Formula, Space group, System, Functional, Remark, Transition level above valence band (+3/+1) [eV], Transition level below conduction band (+3/+1) [eV]
monoclinic HfO2, #14, aluminum in an interstitial position (Al_i), HSE06 hybrid DFT, a lower state may be missing; the host's gap may be too narrow; this method missed its lab check, 4.42, 1.26